crystal & symmetry & case & functional & remark & result \\
\hline
atomic Li incorporated interstitially in a-C:H ([H] = 36 at.%) & - & charge +1, Fermi level at mid-gap, mean over cells' lowest sites & r²SCAN+rVV10 on r²SCAN geometries & not checked against measurements; the glass is a bond-switching model & incorporation energy with respect to bulk Li -0.08 eV; solution energy relative to a free lithium atom -1.70 eV \\
(111) surface of silicon with one H atop every top-layer Si atom & - & etch step (*Si)SiCl3 + Cl(g) → *Si• + SiCl4(g) (Cl• breaking the last Si-Si back bond), 1.15 nm² cell & RPBE//r²SCAN+rVV10 & not checked against measurements; without the halogen atom's spin-orbit coupling & E$_{ads}$ of the reactant prior to reaction (more negative = stronger binding) -0.23 eV; E$_{rxn}$, isolated reactants to isolated products -2.09 eV; E(adsorbed products) − E(separated reactants) -1.88 eV \\
ZrO$_{2}$($\bar{1}$11) (monoclinic, clean surface) & - & surface Zr atom (bonded to 6 O, and to O of the adsorbate; 1.3 Å below the adsorbate-free surface's top heavy atom) beside intact adsorbed MeOH, coverage 0.75 per nm² & HSE06 ΔSCF on r²SCAN+rVV10 geometries & its lab check passed, but had no case like this; less sure for a transition metal in a compound & Zr 3d5/2 CLS relative to the substrate component 0.08 eV \\
amorphous In-Ga oxide (In:Ga = 2:1) & - & Ga atom (bonded to 4 O; 2.87 Å from the defect) at an O vacancy holding one H (charge +1; as H on metal; the missing O was bonded to 3 In and 1 Ga; nearest metals In at 2.1 Å, Ga at 2.1 Å, In at 2.4 Å, In at 2.6 Å and In at 3.3 Å) & HSE06 on r²SCAN geometries & such values missed their lab check; a learned potential made the glass & ⁷¹Ga quadrupole coupling C_Q (eQV_zz/h) 17.1 MHz \\
metallic rhodium (Rh) & Fm$\bar{3}$m & free-standing 2.29 nm thick (110) film, 17 atomic layers, 300 K, current along [1-10] & r2SCAN & not checked against measurements; magnetic here, unlike the bulk, perhaps spuriously; functionals differ widely on its moments & width-normalised ballistic conductance for a chemical potential shift of -0.2 eV 50.5 G₀/nm; width-normalised ballistic conductance for a chemical potential shift of -0.1 eV 50.9 G₀/nm; width-normalised ballistic conductance for a chemical potential shift of +0.1 eV 52.4 G₀/nm; width-normalised ballistic conductance for a chemical potential shift of +0.2 eV 51.7 G₀/nm \\
polar orthorhombic (Pca21) Hf0.5Zr0.5O2 with Sc on 6.25% of the cation sites and compensating vacancies on 1.56% of the O sites & - & clamped to the polar phase's (001) plane at -1% biaxial strain, in its own lowest orientation, one quasi-random Hf15Zr15Sc2O63 cell & r2SCAN & not checked against measurements & energy relative to the polar orthorhombic Pca2_1 film 0.0 meV per formula unit \\
polar tetragonal (P4mm) PbTiO$_{3}$(001) slab between the (001) faces of two short-circuited platinum electrodes & - & 17 cation planes thick, ending in TiO2, fcc Pt strained to fit the film, abrupt single-domain model, with Zr in place of all the outermost cations at its top interface, at the bottom electrode & LDA on r²SCAN+rVV10 geometries & the same calculation in r2SCAN+rVV10 missed its lab check; a band edge is near the Fermi level in r2SCAN+rVV10, so carriers may spill into the film; includes any change in the interface's bonding & ferroelectric modulation of the electron barrier height (polarisation away from minus towards the electrode) 0.50 eV \\
bare (100) face of TiN & - & inhibitor layer of pentanenitrile (bound by BuCN → C5H8N* + ½ H2), 1.78 nm² cell, 0.6 molecules per nm² & r²SCAN+rVV10 & - & mean surface-adsorbate C-Ti bond length 2.41 Å; mean surface-adsorbate N-Ti bond length 2.23 Å; mean fragment charge (Bader) for the largest adsorbed piece of a molecule -0.72 e; change in the surface-normal dipole moment per cell compared with the uninhibited surface, positive if its positive end is on the vacuum side -0.18 e Å \\